Computed values

At the HISS level, a neutral Ge vacancy (V_{Ge}) in SrMgZn2Ge2 [P-3m1] (supercell size: 24 atoms) shows a mean density of states in a window of roughly ±0.4 eV centred on EF of 0.172 states/eV per atom.